Computed values

tetragonal YCu2Ge2 (space group I4/mmm, tetragonal) was studied in AM05, where its calculated band gap equals 0.00 eV. orthorhombic TiTaNb6 (space group Amm2, orthorhombic) (fixed TiTaW6 cell) was studied in DFT (PBEsol), where its calculated band gap equals 0.00 eV.